Ba2Sb2Te (space group I4/mmm) / r2SCAN+rVV10 / VLT (10 nm film): 65 %
Cu3POSe3 (space group Cm), fluorine-on-selenium substitution, crystallographic site 2a located at 1.0, 0, 0.36 / hybrid DFT (HSE06) / E(1+/1−) - E_VBM: 0.52 eV / E_CBM - E(1+/1−): 0.75 eV
BaAg2SnSe3S (space group P1) / r2SCAN+rVV10 / root mean square displacement (RMSD) of S along the crystallographic a axis at 298 K: 0.130 angstrom / root-mean-square displacement of sulfur atoms along b at 298 K: 0.110 angstrom / u_rms,∥c(S, 298 K): 0.122 angstrom
Zr3O3N2 (space group Cm), nitrogen-on-oxygen antisite defect, Wyck. 2a, frac. coords. 0.55 0 0.01, most defect-favoring growth limit / r2SCAN with HSE06 band edges (remark: further charges may be stable) / E_form (E_F at midgap): 0.46 eV